Computed values

At the B2GP-PLYP-D3(BJ)//ωB97X-D3(BJ) level, cleavage of the RuCl2–O bond in gas-phase RuOCl2 (remark: not checked against measurements; a ground state's spin is unsure) shows a BDE(0 K) of 4.70 eV. At the DFT-PBEsol level, Gd-substituted m-phase HfO2 (P21/c) with a Gd cation fraction of 6.25% and a compensating O-vacancy fraction of 1.56% (in-plane cell vectors of the polar phase's (001) plane scaled by +2% biaxial strain, own orientation of lowest energy, one special quasi-random Hf30Gd2O63 cell) (remark: not checked against measurements) shows a shortest cell edge in the pseudocubic setting of 5.137 Å, an intermediate edge length of the pseudocubic cell of 5.151 Å and a largest of the three pseudocubic cell lengths of 5.352 Å. At the DFT (r2SCAN) level, an O atom (bonded to 1 In and 3 Zn; 3.36 Å from the defect) at an O vacancy holding two H (charge +2; as one H on metal and a hydroxyl; the missing O was bonded to 3 In and 1 Zn; nearest metals Zn at 1.9 Å, In at 2.2 Å, In at 2.2 Å, In at 2.7 Å and Zn at 3.3 Å) in amorphous In-Zn oxide (In:Zn = 1:1) (remark: such values missed their lab check; a learned potential made the glass; the structure isn't a minimum in HSE06) shows a ¹⁷O quadrupolar coupling constant C_Q of 2.37 MHz and an EFG asymmetry parameter η of 0.57. According to CCSD(T)//ωB97X-D3(BJ), the gas-phase EI fragmentation pathway TeBr2 + e⁻ → TeBr + Br⁺ + 2e⁻ (remark: not checked against measurements) has a thermodynamic threshold (T = 0 K) of 13.67 eV. At the TASK on r2SCAN geometries level, Se-doped InAs (F-43m, 6.25% of As sites substituted, 1.1×10²¹ cm⁻³) (ordered neutral dopants, r2SCAN+rVV10 lattice parameters of the pristine host, spin-orbit coupling neglected) (remark: not checked against measurements) shows a Fermi level relative to the conduction band minimum in the rigid-band model of the undoped host with the same number of electrons of 1.391 eV and a D(EF) for rigid bands of the pure host at matched electron density of 5.5e+21 per eV per cm³. According to binary-encounter-Bethe (BEB) theory on Hartree-Fock orbitals with an ωB97M-V threshold, gaseous ScBr (name: scandium monobromide) (remark: not checked against measurements; Hartree-Fock's electronic state may differ from DFT's; a ground state's spin is unsure) has a total ionization cross section at an incident electron energy of 50 eV of 9.18 Å², a total ionization cross section at an incident electron energy of 70 eV of 8.94 Å², a total ionization cross section at an incident electron energy of 100 eV of 8.20 Å², a total ionization cross section at an incident electron energy of 200 eV of 6.06 Å², a total ionization cross section at an incident electron energy of 500 eV of 3.41 Å² and a total ionization cross section at an incident electron energy of 1000 eV of 2.03 Å². According to PBE0-D3(BJ)//ωB97X-D3(BJ), the gas-phase dissociative electron attachment e⁻ + HfCl3(OCH2CF3) → HfCl3 + OCH2CF3⁻ (remark: not checked against measurements) has a thermodynamic threshold (T = 0 K) of 2.86 eV. According to optB88-vdW//rev-vdW-DF2, the elementary reaction Ta(NH2)I2* + H* → Ta(NH2)I* + HI* on ε-TaN(10-11) with N termination (remark: this method puts whole depositions too far uphill) has a ΔE of reaction with adsorbates at infinite separation of 2.07 eV.